{"formula": "TiNbO₄", "sg": "I-4m2", "case": "-2% uniaxial strain parallel to [001]", "xc": "SevenNet-0 (machine-learned potential)", "strain energy [meV atom⁻¹]": 1.335, "uniaxial stress (tension positive) [GPa]": -1.676}
{"formula": "GeSi₆C", "sg": "R3m", "case": "+2.4% uniaxial strain parallel to [1-100]", "xc": "HSE", "strain energy [meV atom⁻¹]": 5.369, "uniaxial stress (tension positive) [GPa]": 3.979}
{"formula": "AgZn₂InO₄", "sg": "I-42m", "case": "-3% uniaxial strain parallel to [110]", "xc": "r²SCAN+D4+SOC", "strain energy [meV atom⁻¹]": 2.887, "uniaxial stress (tension positive) [GPa]": -2.270}
{"formula": "Al₃P₂Sb", "sg": "P3m1", "case": "-2.4% uniaxial strain parallel to [11-20]", "xc": "GGA-PBEsol", "strain energy [meV atom⁻¹]": 4.344, "uniaxial stress (tension positive) [GPa]": -2.080}
{"formula": "tetradymite-type Bi₂Te₂Se", "sg": "R-3m", "case": "-3% uniaxial strain parallel to [1-100]", "xc": "LDA", "strain energy [meV atom⁻¹]": 5.284, "uniaxial stress (tension positive) [GPa]": -1.781}
{"formula": "hcp Ru", "sg": "P6₃/mmc", "case": "+3% uniaxial strain parallel to [11-20]", "xc": "EAM (force field)", "strain energy [meV atom⁻¹]": 11.95, "uniaxial stress (tension positive) [GPa]": 9.543}
{"formula": "ZrTiZn₄", "sg": "F-43m", "case": "+2.25% biaxial strain parallel to (001), zero out-of-plane strain", "xc": "PET-OMat-S (machine-learned potential)", "strain energy [meV atom⁻¹]": 11.26, "average in-plane stress (σxx + σyy)/2 (tensile > 0) [GPa]": 4.708}
{"formula": "Sc₂InN₃", "sg": "Immm", "case": "biaxial ε∥ = -0.8%, (010) plane", "xc": "GGA-PBEsol", "strain energy [meV atom⁻¹]": 1.959, "average in-plane stress (σxx + σyy)/2 (tensile > 0) [GPa]": -3.213}
{"formula": "B₂NP", "sg": "P-4m2", "case": "biaxial ε∥ = +3%, (110) plane", "xc": "PET-OMat-S (machine-learned potential)", "strain energy [meV atom⁻¹]": 23.77, "average in-plane stress (σxx + σyy)/2 (tensile > 0) [GPa]": 14.13}
{"formula": "SnSi2", "sg": "I-4m2", "case": "+1% biaxial strain in the (001) plane", "xc": "GFN1-xTB (tight binding)", "strain energy [meV atom⁻¹]": 1.426, "average in-plane stress (σxx + σyy)/2 (tensile > 0) [GPa]": 0.902}
{"formula": "Mg₂SeTe", "sg": "I-42d", "case": "biaxial ε∥ = +1.5%, (100) plane", "xc": "PET-OMat-S (machine-learned potential)", "strain energy [meV atom⁻¹]": 1.724, "average in-plane stress (σxx + σyy)/2 (tensile > 0) [GPa]": 0.579}
{"formula": "2H-CuAlO₂", "case": "+1.6% biaxial strain parallel to (10-10), zero out-of-plane strain", "xc": "rigid-ion Morse (force field)", "strain energy [meV atom⁻¹]": 8.611, "average in-plane stress (σxx + σyy)/2 (tensile > 0) [GPa]": 8.302}
{"formula": "Ti₄MoWC₄", "sg": "Pm", "case": "biaxial ε∥ = -0.75%, (001) plane", "xc": "PET-MAD-S 1.6 (machine-learned potential)", "strain energy [meV atom⁻¹]": 1.719, "average in-plane stress (σxx + σyy)/2 (tensile > 0) [GPa]": -3.123}
{"formula": "Mg3CdS4", "sg": "P-43m", "case": "-1.5% uniaxial strain along [001]", "xc": "r²SCAN", "strain energy [meV atom⁻¹]": 0.506, "uniaxial stress (tension positive) [GPa]": -0.434}
{"formula": "KLa₂NbO₆", "sg": "C2/m", "case": "biaxial ε∥ = +3%, (010) plane", "xc": "r²SCAN", "strain energy [meV atom⁻¹]": 16.35, "average in-plane stress (σxx + σyy)/2 (tensile > 0) [GPa]": 5.094}
{"formula": "hcp Al", "case": "+1.6% uniaxial strain parallel to [0001]", "xc": "r²SCAN", "remark": "doubtful", "strain energy [meV atom⁻¹]": 2.811}
{"formula": "SbS", "sg": "P-3m1", "case": "+1.5% shear strain between [11-20] and [0001]", "xc": "vdW-DF-C09", "strain energy [meV atom⁻¹]": 0.622, "τ_shear [GPa]": 0.558}
{"formula": "Ba₂BiTaO₆", "sg": "C2/m", "case": "biaxial ε∥ = +1%, (100) plane", "xc": "r²SCAN", "strain energy [meV atom⁻¹]": 2.764, "average in-plane stress (σxx + σyy)/2 (tensile > 0) [GPa]": 2.762}
{"formula": "GaAl₆BN₈", "sg": "P-4m2", "case": "biaxial ε∥ = +1%, (001) plane", "xc": "r²SCAN", "strain energy [meV atom⁻¹]": 1.881, "average in-plane stress (σxx + σyy)/2 (tensile > 0) [GPa]": 3.202}
{"formula": "half-Heusler ZrIrSb", "case": "biaxial ε∥ = -1.2%, (001) plane", "xc": "PET-OMat-S+D3(BJ) (machine-learned potential)", "strain energy [meV atom⁻¹]": 4.854, "average in-plane stress (σxx + σyy)/2 (tensile > 0) [GPa]": -3.140}
{"formula": "Ca₄AsSeSCl", "sg": "I-4m2", "case": "+1% uniaxial strain parallel to [100]", "xc": "r²SCAN", "strain energy [meV atom⁻¹]": 0.831, "uniaxial stress (tension positive) [GPa]": 1.037}
{"formula": "scheelite-type HfGeO₄", "case": "biaxial ε∥ = -1.2%, (001) plane", "xc": "AM05", "strain energy [meV atom⁻¹]": 4.599, "average in-plane stress (σxx + σyy)/2 (tensile > 0) [GPa]": -6.104}
{"formula": "GeSi₃", "sg": "P-4m2", "case": "+1.6% uniaxial strain parallel to [100]", "xc": "Tersoff (force field)", "strain energy [meV atom⁻¹]": 2.334, "uniaxial stress (tension positive) [GPa]": 2.283}
{"formula": "Li₃YSc₂S₃Te₃", "sg": "P31m", "case": "biaxial ε∥ = +0.8%, (10-10) plane", "xc": "PET-OMAD-S (machine-learned potential)", "strain energy [meV atom⁻¹]": 0.702, "average in-plane stress (σxx + σyy)/2 (tensile > 0) [GPa]": 0.615}